Calculated properties

V2O3(SO4)2 (P21/c); r2SCAN meta-GGA; bulk modulus 45 GPa
orthorhombic barium platinum sulfide Ba3PtS2 (Immm); r²SCAN+rVV10; bulk modulus 45 GPa